DFT (r2SCAN) gives an O atom (of a hydroxyl; neighbours Zn at 2.01 Å (which has 4 O), Zn at 2.08 Å (4 O), Zn at 2.14 Å (5 O); H at 0.974 Å; 0.97 Å from the defect) at interstitial H (charge +1; as a hydroxyl; nearest metals Zn at 2.5 Å, Zn at 2.5 Å, Zn at 2.5 Å, Zn at 2.6 Å and Zn at 2.8 Å) in amorphous In-Ga-Zn oxide (In:Ga:Zn = 5:1:6) (remark: not checked against measurements; a learned potential made the glass; includes a lasting rearrangement of the glass; without the cell's charged background, about 0.2 eV higher per unit of positive charge; with the core hole its sign may differ) an initial-state chemical shift of the O 1s binding energy from its mean in the defect-free film of 1.05 eV and a defect-induced initial-state shift in the O 1s binding energy of the same atom of 1.18 eV.
DFT (r2SCAN) predicts that an O atom (bonded to 2 In and 2 Zn; 3.82 Å from the defect) at an O vacancy (charge 0; the missing O was bonded to 1 In and 2 Zn; nearest metals Zn at 1.6 Å, Zn at 1.6 Å, In at 1.9 Å, Zn at 3.3 Å and Zn at 3.4 Å) in a-In-Zn-O (cation ratio In:Zn = 1:2) (remark: not checked against measurements; a learned potential made the glass; with the core hole its sign may differ) has an initial-state chemical shift of the O 1s binding energy from its mean in the defect-free film of -0.22 eV and a defect-induced initial-state shift in the O 1s binding energy of the same atom of 0.00 eV.
DFT (r2SCAN) predicts that an O atom (bonded to 3 Ga; 3.50 Å from the defect) at an O vacancy (charge 0; the missing O was bonded to 2 Ga and 1 Zn; nearest metals Ga at 1.4 Å, Ga at 1.6 Å, Zn at 2.4 Å, Ga at 3.1 Å and Ga at 3.3 Å) in a-Ga-Zn-O (cation ratio Ga:Zn = 2:1) (remark: not checked against measurements; a learned potential made the glass; with the core hole its sign may differ) has an initial-state chemical shift of the O 1s binding energy from its mean in the defect-free film of 0.82 eV and a defect-induced initial-state shift in the O 1s binding energy of the same atom of -0.09 eV.
DFT (r2SCAN) gives an O atom (bonded to 1 In and 3 Zn; 3.92 Å from the defect) at an O vacancy (charge 0; the missing O was bonded to 1 In and 3 Zn; nearest metals Zn at 1.7 Å, Zn at 1.9 Å, Zn at 2.0 Å, In at 2.6 Å and Zn at 3.1 Å) in a-In-Zn-O (cation ratio In:Zn = 1:5) (remark: not checked against measurements; a learned potential made the glass; it may ionize in a larger cell; with the core hole its sign may differ) an initial-state chemical shift of the O 1s binding energy from its mean in the defect-free film of -0.10 eV and a defect-induced initial-state shift in the O 1s binding energy of the same atom of -0.17 eV.
DFT (r2SCAN) predicts that an O atom (bonded to 1 In and 2 Ga; 2.53 Å from the defect) at an O vacancy holding two H (charge 0; as two H on metals; the missing O was bonded to 1 In, 1 Ga and 2 Zn; nearest metals Zn at 1.9 Å, Zn at 2.0 Å, In at 2.2 Å, Ga at 2.3 Å and Ga at 3.6 Å) in amorphous multicomponent oxide with In, Ga and Zn cations in a mole ratio of 1:4:1 (remark: not checked against measurements; a learned potential made the glass; includes a lasting rearrangement of the glass; with the core hole its sign may differ) has an initial-state chemical shift of the O 1s binding energy from its mean in the defect-free film of -0.12 eV and a defect-induced initial-state shift in the O 1s binding energy of the same atom of -0.14 eV.
DFT (r2SCAN) predicts that an O atom (bonded to 3 In and 1 Ga; 2.61 Å from the defect) at interstitial H (charge +1; as a hydroxyl; nearest metals In at 2.5 Å, In at 2.6 Å, In at 2.7 Å, In at 2.7 Å and Ga at 3.2 Å) in a-In-Ga-O (cation ratio In:Ga = 2:1) (remark: not checked against measurements; a learned potential made the glass; without the cell's charged background, about 0.2 eV higher per unit of positive charge; with the core hole its sign may differ) has an initial-state chemical shift of the O 1s binding energy from its mean in the defect-free film of 0.37 eV and a defect-induced initial-state shift in the O 1s binding energy of the same atom of -0.16 eV.
DFT (r2SCAN) gives an O atom (bonded to 1 Ga and 3 Zn; 3.24 Å from the defect) at an O vacancy with one H 2.5 Å away (charge -1; as H on metal; the missing O was bonded to 1 Ga and 2 Zn; the metals nearest to the vacant site are Zn at 1.3 Å, Ga at 1.7 Å, Ga at 2.8 Å, Zn at 2.9 Å and Zn at 3.4 Å) in amorphous multicomponent oxide with In, Ga and Zn cations in a mole ratio of 1:3:6 (remark: not checked against measurements; a learned potential made the glass; metals trap two of the electrons, and in HSE06 such forms are almost never as stable as charge +1; without the cell's charged background, about 0.2 eV higher per unit of positive charge; with the core hole its sign may differ) an initial-state chemical shift of the O 1s binding energy from its mean in the defect-free film of -0.63 eV and a defect-induced initial-state shift in the O 1s binding energy of the same atom of -0.35 eV.
DFT (r2SCAN) gives an O atom (bonded to 1 In and 2 Ga; 3.59 Å from the defect) at interstitial H (charge -1; as a hydroxyl; nearest metals Ga at 2.2 Å, Ga at 2.3 Å, In at 2.7 Å, Ga at 3.3 Å and Ga at 3.6 Å) in a-In-Ga-O (cation ratio In:Ga = 1:5) (remark: not checked against measurements; a learned potential made the glass; the structure isn't a minimum in HSE06; it may ionize in a larger cell; metals trap two of the electrons, and in HSE06 such forms are almost never as stable as charge +1; without the cell's charged background, about 0.2 eV higher per unit of positive charge; with the core hole its sign may differ) an initial-state chemical shift of the O 1s binding energy from its mean in the defect-free film of 0.00 eV and a defect-induced initial-state shift in the O 1s binding energy of the same atom of -0.16 eV.
DFT (r2SCAN) gives an O atom (bonded to 1 In and 2 Ga; 3.25 Å from the defect) at an O vacancy (charge 0; the missing O was bonded to 1 In and 2 Ga; nearest metals In at 1.7 Å, Ga at 1.8 Å, Ga at 2.8 Å, Ga at 3.1 Å and In at 3.3 Å) in amorphous In-Ga oxide (In:Ga = 1:2) (remark: not checked against measurements; a learned potential made the glass; includes a lasting rearrangement of the glass; with the core hole its sign may differ) an initial-state chemical shift of the O 1s binding energy from its mean in the defect-free film of -0.21 eV and a defect-induced initial-state shift in the O 1s binding energy of the same atom of -0.15 eV.
DFT (r2SCAN) predicts that an O atom (bonded to 2 Ga and 1 Zn; 2.97 Å from the defect) at interstitial H (charge -1; as a hydroxyl; nearest metals Ga at 2.4 Å, Ga at 2.5 Å, Ga at 2.6 Å, Ga at 2.6 Å and Ga at 2.9 Å) in a-Ga-Zn-O (cation ratio Ga:Zn = 5:1) (remark: not checked against measurements; a learned potential made the glass; metals trap two of the electrons; includes a lasting rearrangement of the glass; without the cell's charged background, about 0.2 eV higher per unit of positive charge; with the core hole its sign may differ) has an initial-state chemical shift of the O 1s binding energy from its mean in the defect-free film of -0.02 eV and a defect-induced initial-state shift in the O 1s binding energy of the same atom of -0.21 eV.
DFT (r2SCAN) predicts that an O atom (bonded to 3 Ga; 3.33 Å from the defect) at interstitial H (charge -1; as a hydroxyl; nearest metals Ga at 2.3 Å, Ga at 2.5 Å, In at 2.5 Å, In at 3.2 Å and In at 3.2 Å) in a-In-Ga-O (cation ratio In:Ga = 1:1) (remark: not checked against measurements; a learned potential made the glass; metals trap two of the electrons, and in HSE06 such forms are almost never as stable as charge +1; includes a lasting rearrangement of the glass; without the cell's charged background, about 0.2 eV higher per unit of positive charge; with the core hole its sign may differ) has an initial-state chemical shift of the O 1s binding energy from its mean in the defect-free film of 0.92 eV and a defect-induced initial-state shift in the O 1s binding energy of the same atom of 0.23 eV.
DFT (r2SCAN) predicts that an O atom (bonded to 1 Ga and 3 Zn; 2.73 Å from the defect) at an O vacancy holding two H (charge +2; as one H on metal and a hydroxyl; the missing O was bonded to 1 Ga and 3 Zn; nearest metals Zn at 1.8 Å, Zn at 1.9 Å, Ga at 2.2 Å, Zn at 2.9 Å and Ga at 3.3 Å) in amorphous In-Ga-Zn oxide (In:Ga:Zn = 1:3:2) (remark: not checked against measurements; a learned potential made the glass; without the cell's charged background, about 0.2 eV higher per unit of positive charge; with the core hole its sign may differ) has an initial-state chemical shift of the O 1s binding energy from its mean in the defect-free film of 0.37 eV and a defect-induced initial-state shift in the O 1s binding energy of the same atom of 0.01 eV.
DFT (r2SCAN) gives an O atom (neighbours Ga at 1.91 Å (which has 4 O), Ga at 2.06 Å (5 O), In at 2.24 Å (6 O), In at 2.30 Å (5 O); 2.44 Å from the defect) at an O vacancy (charge 0; the missing O was bonded to 2 In and 1 Ga; nearest metals In at 1.9 Å, In at 2.1 Å, Ga at 2.1 Å, In at 3.4 Å and In at 3.5 Å) in a-In-Ga-O (cation ratio In:Ga = 3:1) (remark: not checked against measurements; a learned potential made the glass; it may ionize in a larger cell; with the core hole its sign may differ) an initial-state chemical shift of the O 1s binding energy from its mean in the defect-free film of 0.36 eV and a defect-induced initial-state shift in the O 1s binding energy of the same atom of 0.53 eV.
DFT (r2SCAN) predicts that an O atom (bonded to 4 In; 3.64 Å from the defect) at an O vacancy (charge +2; the missing O was bonded to 3 In; nearest metals In at 2.3 Å, In at 2.4 Å, In at 3.3 Å, In at 3.4 Å and In at 4.0 Å) in glassy In<sub>2</sub>O<sub>3</sub> (remark: not checked against measurements; a learned potential made the glass; includes a lasting rearrangement of the glass; without the cell's charged background, about 0.2 eV higher per unit of positive charge; with the core hole its sign may differ) has an initial-state chemical shift of the O 1s binding energy from its mean in the defect-free film of 0.28 eV and a defect-induced initial-state shift in the O 1s binding energy of the same atom of 0.04 eV.
DFT (r2SCAN) predicts that an O atom (bonded to 3 In and 1 Ga; 2.61 Å from the defect) at interstitial H (charge -1; as a hydroxyl; nearest metals Zn at 2.3 Å, In at 2.4 Å, In at 2.5 Å, In at 3.0 Å and In at 3.2 Å) in amorphous multicomponent oxide with In, Ga and Zn cations in a mole ratio of 3:1:1 (remark: not checked against measurements; a learned potential made the glass; it may ionize in a larger cell; metals trap two of the electrons, and in HSE06 such forms are almost never as stable as charge +1; without the cell's charged background, about 0.2 eV higher per unit of positive charge; with the core hole its sign may differ) has an initial-state chemical shift of the O 1s binding energy from its mean in the defect-free film of -0.38 eV and a defect-induced initial-state shift in the O 1s binding energy of the same atom of -0.19 eV.
DFT (r2SCAN) predicts that an O atom (bonded to 1 In, 1 Ga and 1 Zn; 3.14 Å from the defect) at interstitial H (charge -1; as a hydroxyl; nearest metals Ga at 2.4 Å, Ga at 2.5 Å, In at 3.1 Å, Ga at 3.3 Å and Ga at 3.3 Å) in amorphous multicomponent oxide with In, Ga and Zn cations in a mole ratio of 1:2:1 (remark: not checked against measurements; a learned potential made the glass; metals trap two of the electrons, and in HSE06 such forms are almost never as stable as charge +1; includes a lasting rearrangement of the glass; without the cell's charged background, about 0.2 eV higher per unit of positive charge; with the core hole its sign may differ) has an initial-state chemical shift of the O 1s binding energy from its mean in the defect-free film of -0.57 eV and a defect-induced initial-state shift in the O 1s binding energy of the same atom of -0.79 eV.
DFT (r2SCAN) gives an O atom (bonded to 2 In and 1 Ga; 3.13 Å from the defect) at an O vacancy (charge +2; the missing O was bonded to 1 In and 2 Ga; nearest metals Ga at 1.9 Å, Ga at 2.3 Å, In at 2.5 Å, In at 3.0 Å and Ga at 3.2 Å) in amorphous multicomponent oxide with In, Ga and Zn cations in a mole ratio of 2:3:1 (remark: not checked against measurements; a learned potential made the glass; without the cell's charged background, about 0.2 eV higher per unit of positive charge; with the core hole its sign may differ) an initial-state chemical shift of the O 1s binding energy from its mean in the defect-free film of -0.18 eV and a defect-induced initial-state shift in the O 1s binding energy of the same atom of 0.23 eV.
DFT (r2SCAN) gives an O atom (neighbours In at 2.10 Å (which has 6 O), In at 2.15 Å (5 O), In at 2.29 Å (5 O), In at 2.42 Å (6 O)) in a-In-Zn-O (cation ratio In:Zn = 5:1) (defect-free, quenched sample 5) (remark: not checked against measurements; a learned potential made the glass) an initial-state chemical shift of the O 1s binding energy from its mean in the defect-free film of 0.35 eV.
DFT (r2SCAN) gives an O atom (neighbours Ga at 1.85 Å (which has 4 O), Zn at 2.06 Å (4 O), Zn at 2.13 Å (4 O), In at 2.17 Å (6 O); 2.68 Å from the defect) at an O vacancy with one H 2.2 Å away (charge -1; as H on metal; the missing O was bonded to 1 Ga and 2 Zn; the metals nearest to the vacant site are In at 1.6 Å, In at 1.8 Å, Ga at 2.5 Å, Zn at 2.6 Å and Zn at 3.2 Å) in amorphous multicomponent oxide with In, Ga and Zn cations in a mole ratio of 2:1:3 (remark: not checked against measurements; a learned potential made the glass; the structure isn't a minimum in HSE06; metals trap two of the electrons, and in HSE06 such forms are almost never as stable as charge +1; includes a lasting rearrangement of the glass; without the cell's charged background, about 0.2 eV higher per unit of positive charge; with the core hole its sign may differ) an initial-state chemical shift of the O 1s binding energy from its mean in the defect-free film of 0.36 eV and a defect-induced initial-state shift in the O 1s binding energy of the same atom of 0.73 eV.
DFT (r2SCAN) gives an O atom (bonded to 1 Ga and 3 Zn; 2.91 Å from the defect) at an O vacancy holding one H (charge -1; as H on metal; the missing O was bonded to 2 Ga and 2 Zn; nearest metals Ga at 1.6 Å, Zn at 1.7 Å, Zn at 2.0 Å, Ga at 2.5 Å and Zn at 3.4 Å) in InGaZnO<sub>4</sub> quenched into the amorphous state at 3 K ps⁻¹ (remark: not checked against measurements; a learned potential made the glass; it may ionize in a larger cell; metals trap two of the electrons, and in HSE06 such forms are almost never as stable as charge +1; without the cell's charged background, about 0.2 eV higher per unit of positive charge; with the core hole its sign may differ) an initial-state chemical shift of the O 1s binding energy from its mean in the defect-free film of 0.16 eV and a defect-induced initial-state shift in the O 1s binding energy of the same atom of -0.19 eV.
DFT (r2SCAN) gives an O atom (bonded to 4 In; 3.24 Å from the defect) at interstitial H (charge -1; as H on metal; nearest metals Zn at 1.7 Å, In at 1.9 Å, Zn at 2.8 Å, Zn at 3.0 Å and Zn at 3.4 Å) in a-In-Zn-O (cation ratio In:Zn = 2:1) (remark: not checked against measurements; a learned potential made the glass; usually not the lowest form at this charge; includes a lasting rearrangement of the glass; without the cell's charged background, about 0.2 eV higher per unit of positive charge; with the core hole its sign may differ) an initial-state chemical shift of the O 1s binding energy from its mean in the defect-free film of 0.20 eV and a defect-induced initial-state shift in the O 1s binding energy of the same atom of -0.03 eV.
DFT (r2SCAN) predicts that an O atom (bonded to 4 In; 2.74 Å from the defect) at an O vacancy with one H 4.1 Å away (charge -1; as H on metal; the missing O was bonded to 3 In and 1 Ga; the metals nearest to the vacant site are In at 1.6 Å, In at 1.7 Å, In at 2.5 Å, In at 3.3 Å and In at 3.4 Å) in amorphous multicomponent oxide with In, Ga and Zn cations in a mole ratio of 4:1:1 (remark: not checked against measurements; a learned potential made the glass; it may ionize in a larger cell; metals trap two of the electrons, and in HSE06 such forms are almost never as stable as charge +1; without the cell's charged background, about 0.2 eV higher per unit of positive charge; with the core hole its sign may differ) has an initial-state chemical shift of the O 1s binding energy from its mean in the defect-free film of 0.21 eV and a defect-induced initial-state shift in the O 1s binding energy of the same atom of 0.39 eV.
DFT (r2SCAN) predicts that an O atom (bonded to 1 Ga and 2 Zn; 3.72 Å from the defect) at interstitial H (charge +1; as a hydroxyl; nearest metals Ga at 2.4 Å, Ga at 2.5 Å, Zn at 2.8 Å, Zn at 2.8 Å and Ga at 3.0 Å) in a-Ga-Zn-O (cation ratio Ga:Zn = 1:1) (remark: not checked against measurements; a learned potential made the glass; without the cell's charged background, about 0.2 eV higher per unit of positive charge; with the core hole its sign may differ) has an initial-state chemical shift of the O 1s binding energy from its mean in the defect-free film of -0.35 eV and a defect-induced initial-state shift in the O 1s binding energy of the same atom of 0.12 eV.
DFT (r2SCAN) gives an O atom (bonded to 3 Ga; 2.46 Å from the defect) at interstitial H (charge -1; as H on metal; nearest metals Ga at 1.5 Å, Ga at 2.4 Å, Ga at 3.1 Å, Ga at 3.2 Å and Ga at 3.3 Å) in glassy Ga<sub>2</sub>O<sub>3</sub> (remark: not checked against measurements; a learned potential made the glass; usually not the lowest form at this charge; without the cell's charged background, about 0.2 eV higher per unit of positive charge; with the core hole its sign may differ) an initial-state chemical shift of the O 1s binding energy from its mean in the defect-free film of 0.51 eV and a defect-induced initial-state shift in the O 1s binding energy of the same atom of -0.14 eV.
DFT (r2SCAN) predicts that an O atom (neighbours Ga at 1.80 Å (which has 4 O), Ga at 1.84 Å (5 O), Zn at 2.01 Å (4 O)) in a-Ga-Zn-O (cation ratio Ga:Zn = 1:2) (defect-free, quenched sample 4) (remark: not checked against measurements; a learned potential made the glass) has an initial-state chemical shift of the O 1s binding energy from its mean in the defect-free film of -0.69 eV.
DFT (r2SCAN) predicts that an O atom (bonded to 3 In and 1 Zn; 3.67 Å from the defect) at an O vacancy (charge +2; the missing O was bonded to 2 In and 2 Zn; nearest metals Zn at 2.4 Å, In at 2.5 Å, Zn at 2.7 Å, In at 2.8 Å and Zn at 2.9 Å) in a-In-Zn-O (cation ratio In:Zn = 1:1) (remark: not checked against measurements; a learned potential made the glass; without the cell's charged background, about 0.2 eV higher per unit of positive charge; with the core hole its sign may differ) has an initial-state chemical shift of the O 1s binding energy from its mean in the defect-free film of 0.76 eV and a defect-induced initial-state shift in the O 1s binding energy of the same atom of 0.28 eV.
DFT (r2SCAN) predicts that an O atom (bonded to 4 Zn; 3.70 Å from the defect) at an O vacancy holding two H (charge +2; as one H on metal and a hydroxyl; the missing O was bonded to 2 Ga and 1 Zn; nearest metals Ga at 1.7 Å, Zn at 2.0 Å, Ga at 2.9 Å, Zn at 3.0 Å and Ga at 3.3 Å) in a-Ga-Zn-O (cation ratio Ga:Zn = 1:5) (remark: not checked against measurements; a learned potential made the glass; without the cell's charged background, about 0.2 eV higher per unit of positive charge; with the core hole its sign may differ) has an initial-state chemical shift of the O 1s binding energy from its mean in the defect-free film of -0.25 eV and a defect-induced initial-state shift in the O 1s binding energy of the same atom of 0.01 eV.
DFT (r2SCAN) predicts that an O atom (bonded to 1 In, 1 Ga and 2 Zn; 3.94 Å from the defect) at two interstitial H from a split H2 (charge 0; as one H on metal and a hydroxyl; the metals nearest to either H are Zn at 1.6 Å, In at 2.7 Å, In at 2.8 Å, Zn at 2.8 Å and In at 3.1 Å) in amorphous In-Ga-Zn oxide (In:Ga:Zn = 2:1:2) (remark: not checked against measurements; a learned potential made the glass; with the core hole its sign may differ) has an initial-state chemical shift of the O 1s binding energy from its mean in the defect-free film of 0.00 eV and a defect-induced initial-state shift in the O 1s binding energy of the same atom of 0.12 eV.
DFT (r2SCAN) gives an O atom (bonded to 2 In and 1 Ga; 3.00 Å from the defect) at an O vacancy holding one H (charge -1; as H on metal; the missing O was bonded to 2 In and 1 Ga; nearest metals In at 1.9 Å, In at 2.1 Å, Ga at 2.4 Å, Ga at 3.3 Å and Ga at 3.4 Å) in amorphous multicomponent oxide with In, Ga and Zn cations in a mole ratio of 3:2:1 (remark: not checked against measurements; a learned potential made the glass; it may ionize in a larger cell; metals trap two of the electrons, and in HSE06 such forms are almost never as stable as charge +1; without the cell's charged background, about 0.2 eV higher per unit of positive charge; with the core hole its sign may differ) an initial-state chemical shift of the O 1s binding energy from its mean in the defect-free film of -0.48 eV and a defect-induced initial-state shift in the O 1s binding energy of the same atom of -0.33 eV.